Calculated properties

Calculations on Cs2LiScCl6 (R-3m) with GGA-PBE yield a density of 3.03 g cm⁻³, an energy above the convex hull of competing phases of -2 meV/atom and a crystal binding energy relative to isolated atoms of 3.69 eV/atom. Calculations on the barium iron ruthenium oxide Ba₂FeRuO₆ (Fm3̄m) with r²SCAN+U yield a density of 6.78 g cm⁻³. Calculations on Nd₂Ta₂O₇Cl₂ (C2/m) with HSE yield a density of 7.24 g cm⁻³ and an energy above the convex hull of competing phases of -8 meV/atom. Calculations on the calcium magnesium osmium oxide Ca₂MgOsO₆ (P2₁/c) with r²SCAN yield a density of 5.67 g cm⁻³, an energy above the convex hull of competing phases of -47 meV/atom, a crystal binding energy relative to isolated atoms of 5.57 eV/atom and an electronic DOS g(EF) of 0.34 per eV per atom. With r²SCAN, we obtain for CaPbFe2O5 (Amm2) a density of 6.57 g cm⁻³, an energy above the convex hull of competing phases of 55 meV/atom and a crystal binding energy relative to isolated atoms of 5.06 eV/atom. With r²SCAN+rVV10, we obtain for the barium tin telluride Ba₂SnTe₃ (Pmn2₁) a density of 5.33 g cm⁻³ and a crystal binding energy relative to isolated atoms of 4.03 eV/atom. With r²SCAN+rVV10, we obtain for the beryllium aluminum selenide Be₂Al₂Se₅ (C2) a density of 4.10 g cm⁻³, an energy above the convex hull of competing phases of 13 meV/atom and a crystal binding energy relative to isolated atoms of 4.16 eV/atom. With GGA-PBEsol, we obtain for NbSCl (R3m) a density of 4.41 g cm⁻³. With GGA-PBE, we obtain for Ag2Te2S5 (P2) (no spin) a density of 3.76 g cm⁻³ and a crystal binding energy relative to isolated atoms of 2.75 eV/atom. With r²SCAN, we obtain for the cadmium titanium nitride Cd₂Ti₄N₃ (P3̄m1) a density of 6.64 g cm⁻³, a crystal binding energy relative to isolated atoms of 5.28 eV/atom and an electronic DOS g(EF) of 0.551 per eV per atom. Calculations on RbEuAs₂O₇ (R3) with r²SCAN yield a density of 4.09 g cm⁻³, an energy above the convex hull of competing phases of 45 meV/atom and a crystal binding energy relative to isolated atoms of 4.56 eV/atom. Calculations on La2MoN4 (P21) with r²SCAN+rVV10 yield a density of 6.03 g cm⁻³ and an energy above the convex hull of competing phases of 116 meV/atom. With GGA-PBE, we obtain for UFe2Si2 (I4/mmm) a density of 9.29 g cm⁻³, an energy above the convex hull of competing phases of -54 meV/atom, a crystal binding energy relative to isolated atoms of 5.58 eV/atom and an electronic DOS g(EF) of 0.94 per eV per atom. With r²SCAN, we obtain for MnFe2CoB4 (Imm2) a density of 6.91 g cm⁻³, an energy above the convex hull of competing phases of 34 meV/atom, a crystal binding energy relative to isolated atoms of 5.55 eV/atom and an electronic DOS g(EF) of 0.38 per eV per atom. With r²SCAN, we obtain for Fe₂SiS₄ (Fd3̄m) (no spin) a density of 4.17 g cm⁻³ and a crystal binding energy relative to isolated atoms of 4.08 eV/atom. Calculations on the barium vanadium fluoride BaV₂F₆ (P6₃/mmc) with r²SCAN+U yield a density of 4.17 g cm⁻³.